Calculated properties

## InGaZnO₄ (amorphous), O atom (bonded to 2 In and 1 Zn; 3.01 Å from the defect) at an O vacancy (charge +2; the missing O was bonded to 1 In, 1 Ga and 1 Zn; nearest metals In at 2.1 Å, Ga at 2.3 Å, Zn at 2.4 Å, In at 3.0 Å and In at 3.4 Å)
DFT-r2SCAN results
remark: not checked against measurements; a learned potential made the glass; without the cell's charged background, about 0.2 eV higher per unit of positive charge; with the core hole its sign may differ
initial-state oxygen 1s core-electron binding energy minus its mean value in the film without defects: -0.19 eV
initial-state oxygen 1s core-electron binding energy minus that of the same atom without the defect: 0.36 eV